Task: estimate the transition-state theory on r²SCAN+rVV10 result for the reaction [C2H3O2]* + Ru(chd)(CO)3 → [C2H3O2]Ru(chd)(CO)2* + CO (Ru(chd)(CO)3 = tricarbonyl(1,3-cyclohexadiene)ruthenium) at a full inhibitor layer of acetic acid (bound by AcOH + OH* → C2H3O2* + H2O; 3.4 per nm²), less one molecule per cell, on amorphous SiO₂ with 4.1 OH per 100 Å² of surface (1.45 nm² surface unit cell, gas-phase pressure of 10 Pa) (remark: not checked against measurements; from a constrained structure, not a true saddle; one patch of a glass that a learned potential made; the slab has a lower form; with estimated vibrations).
Answer: log10 of the net rate per site in s⁻¹, ignoring competing reactions (150 °C) -13.4, log10 of the net rate per site in s⁻¹, ignoring competing reactions (250 °C) -10.8 and log10 of the net rate per site in s⁻¹, ignoring competing reactions (350 °C) -9.1

Task: estimate the transition-state theory on rev-vdW-DF2//r²SCAN+rVV10 result for the reaction Mo(NtBu)2(NMe2)2 → Mo(NtBu)2(NMe2)* + NMe2* (Mo(NtBu)2(NMe2)2 = bis(tert-butylimido)bis(dimethylamido)molybdenum) at a full inhibitor layer of pyridine (bound by pyridine → C5H4N* + ½ H2; 4.5 per nm²) on bare TiN(100) (1.78 nm² cell, gas at 10 Pa) (remark: not checked against measurements; a structure isn't fully relaxed; from a constrained structure, not a true saddle; the final products' energy is unknown; with estimated vibrations).
Answer: log10 of the net rate per site in s⁻¹, ignoring competing reactions (150 °C) -50.8, log10 of the net rate per site in s⁻¹, ignoring competing reactions (250 °C) -42.5 and log10 of the net rate per site in s⁻¹, ignoring competing reactions (350 °C) -36.8

Task: estimate the transition-state theory on rev-vdW-DF2//r²SCAN+rVV10 result for the reaction [C4H9S]* + Ru(C6H6)(chd) → [C4H9S]Ru(C6H6)* + chd (Ru(C6H6)(chd) = (benzene)(1,3-cyclohexadiene)ruthenium) at a full inhibitor layer of butanethiol (bound by BuSH → C4H9S* + ½ H2; 5.7 per nm²) on clean Ru(0001) (1.57 nm² surface unit cell, gas-phase pressure of 10 Pa) (remark: not checked against measurements; from a constrained structure, not a true saddle; the final products' energy is unknown; with estimated vibrations).
Answer: log10 of the net rate per site in s⁻¹, ignoring competing reactions (150 °C) -80.9, log10 of the net rate per site in s⁻¹, ignoring competing reactions (250 °C) -65.7 and log10 of the net rate per site in s⁻¹, ignoring competing reactions (350 °C) -55.3

Task: estimate the transition-state theory on r²SCAN+rVV10 result for the reaction HfCl4 → HfCl3* + Cl* at a full inhibitor layer of butanethiol (bound by BuSH → C4H9* + S* + ½ H2; 2.7 per nm²) on bare W(110) (1.48 nm² cell, gas at 10 Pa) (remark: not checked against measurements; from a constrained structure, not a true saddle; the inhibitors move aside, over an unknown barrier; the product can fall back, so it assumes a further step that takes 1 s; the top may be a constrained point on the way into the layer; with estimated vibrations).
Answer: log10 of the net rate per site in s⁻¹, ignoring competing reactions (150 °C) -5.6, log10 of the net rate per site in s⁻¹, ignoring competing reactions (250 °C) -7.2 and log10 of the net rate per site in s⁻¹, ignoring competing reactions (350 °C) -8.3

Task: estimate the transition-state theory on rev-vdW-DF2//r²SCAN+rVV10 result for the reaction Ru(C6H6)(chd) → C12H13Ru* + H* (by C-H scission; Ru(C6H6)(chd) = (benzene)(1,3-cyclohexadiene)ruthenium) on clean Mo(110) (1.12 nm² surface unit cell, gas-phase pressure of 10 Pa) (remark: this method missed its lab check on sticking probabilities; assumes that the H is carried off; crowded by its periodic images; the adsorbed molecule has a nearly broken bond).
Answer: log10 of the net rate per site in s⁻¹, ignoring competing reactions (150 °C) -1.7, log10 of the net rate per site in s⁻¹, ignoring competing reactions (250 °C) 1.1, log10 of the net rate per site in s⁻¹, ignoring competing reactions (350 °C) 3.0 and log10 of the net rate per site in s⁻¹, ignoring competing reactions (450 °C) 3.9

Task: estimate the transition-state theory on rev-vdW-DF2//r²SCAN+rVV10 result for the reaction Hacac → acac* + H* (by O-H scission; Hacac = acetylacetone (enol)) on native oxide of molybdenum, modeled as amorphous MoO₃ with 4.1 OH per nm² (1.46 nm² surface unit cell, gas-phase pressure of 10 Pa) (remark: this method missed its lab check on sticking probabilities; a structure isn't fully relaxed; one patch of a glass that a learned potential made; the product can fall back, so it assumes a further step that takes 1 s; the product is barely a minimum; with estimated vibrations).
Answer: log10 of the net rate per site in s⁻¹, ignoring competing reactions (150 °C) -9.6, log10 of the net rate per site in s⁻¹, ignoring competing reactions (250 °C) -10.6, log10 of the net rate per site in s⁻¹, ignoring competing reactions (350 °C) -11.2 and log10 of the net rate per site in s⁻¹, ignoring competing reactions (450 °C) -11.6

Q: What does transition-state theory on optB88-vdW//r²SCAN+rVV10 give for the reaction [C6H5S]* + MoCl5 → Cl* + [C6H5S]MoCl4 at a full inhibitor layer of benzenethiol (bound by PhSH + OH* → C6H5S* + H2O; 2.7 per nm²) on amorphous Al₂O₃ with 7.2 OH per 100 Å² of surface (1.11 nm² surface unit cell, gas-phase pressure of 10 Pa) (remark: not checked against measurements; a higher saddle may lie on the way; a lower path may exist; from a constrained structure, not a true saddle; in the adsorbed product the ligand only bridges to the surface; one patch of a glass that a learned potential made; the slab has a lower form; the top may be a constrained point on the way into the layer; with estimated vibrations)?
A: The log10 of the net rate per site in s⁻¹, ignoring competing reactions (250 °C) is 4.0, the log10 of the net rate per site in s⁻¹, ignoring competing reactions (400 °C) is 3.9 and the log10 of the net rate per site in s⁻¹, ignoring competing reactions (550 °C) is 3.3.

Q: What does transition-state theory on r²SCAN+rVV10 give for the reaction N-H* + Ru(EtCp)(NC4H4) → N-Ru(EtCp)* + pyrrole (Ru(EtCp)(NC4H4) = (ethylcyclopentadienyl)(pyrrolyl)ruthenium) at a full inhibitor layer of acetic acid (bound by AcOH + NH2* → C2H3O2* + NH3; 4.3 per nm²) on amorphous Si₃N₄ with 4.3×10¹⁴ cm⁻² NH₂ and 4.3×10¹⁴ cm⁻² NH (1.16 nm² surface unit cell, gas-phase pressure of 10 Pa) (remark: not checked against measurements; its edge-sharing tetrahedra may be unusually reactive; one patch of a glass that a learned potential made; the slab has a lower form; with estimated vibrations)?
A: The log10 of the net rate per site in s⁻¹, ignoring competing reactions (150 °C) is -18.5, the log10 of the net rate per site in s⁻¹, ignoring competing reactions (250 °C) is -14.8 and the log10 of the net rate per site in s⁻¹, ignoring competing reactions (350 °C) is -12.7.

Q: What does transition-state theory on rev-vdW-DF2//r²SCAN+rVV10 give for the reaction Ru(tmm)(CO)3 → Ru(CO)3* + tmm* (Ru(tmm)(CO)3 = tricarbonyl(trimethylenemethane)ruthenium) at a full inhibitor layer of butylphosphonic acid (bound by BuPO3H2 → PC4H10O3* + ½ H2; 5.4 per nm²) on clean Cu(111) (1.48 nm² surface unit cell, gas-phase pressure of 10 Pa) (remark: not checked against measurements; a surface atom is drawn up, over an unknown barrier; from a constrained structure, not a true saddle; its electronic state is in doubt; the final products' energy is unknown; with estimated vibrations)?
A: The log10 of the net rate per site in s⁻¹, ignoring competing reactions (150 °C) is -35.3, the log10 of the net rate per site in s⁻¹, ignoring competing reactions (250 °C) is -28.7 and the log10 of the net rate per site in s⁻¹, ignoring competing reactions (350 °C) is -24.1.

Q: What does transition-state theory on r²SCAN+rVV10 give for the reaction MoO2Cl2 → MoO2Cl* + Cl* on bare Co(0001) (0.84 nm² cell, gas at 10 Pa) (remark: this method missed its lab check on sticking probabilities; an upper limit; no saddle was found)?
A: The log10 of the net rate per site in s⁻¹, ignoring competing reactions (150 °C) is 4.3, the log10 of the net rate per site in s⁻¹, ignoring competing reactions (250 °C) is 4.2, the log10 of the net rate per site in s⁻¹, ignoring competing reactions (350 °C) is 4.2 and the log10 of the net rate per site in s⁻¹, ignoring competing reactions (450 °C) is 4.1.

Q: What does transition-state theory on rev-vdW-DF2//r²SCAN+rVV10 give for the reaction Ge-H* + SiH4 → Ge-SiH3* + H2 on H-terminated Ge(100)-(2×1), one H per surface dimer atom (1.28 nm² surface unit cell, gas-phase pressure of 10 Pa) (remark: this method missed its lab check on sticking probabilities; other bonds change too)?
A: The log10 of the net rate per site in s⁻¹, ignoring competing reactions (150 °C) is -14.5, the log10 of the net rate per site in s⁻¹, ignoring competing reactions (250 °C) is -11.3, the log10 of the net rate per site in s⁻¹, ignoring competing reactions (350 °C) is -9.1 and the log10 of the net rate per site in s⁻¹, ignoring competing reactions (450 °C) is -7.4.

Q: What does transition-state theory on r²SCAN+rVV10 give for the reaction HfCl4 → HfCl3* + Cl* at a full inhibitor layer of bis(dimethylamino)dimethylsilane (bound by SiMe2(NMe2)2 + H* → SiC4H12N* + C2H7N; 1.7 per nm²), less one molecule per cell, on amorphous HfO2 with 6.7 OH per nm² (1.19 nm² cell, gas at 10 Pa) (remark: not checked against measurements; one patch of a glass that a learned potential made; the product can fall back, so it assumes a further step that takes 1 s; with estimated vibrations)?
A: The log10 of the net rate per site in s⁻¹, ignoring competing reactions (150 °C) is -0.3, the log10 of the net rate per site in s⁻¹, ignoring competing reactions (250 °C) is -0.1 and the log10 of the net rate per site in s⁻¹, ignoring competing reactions (350 °C) is 0.1.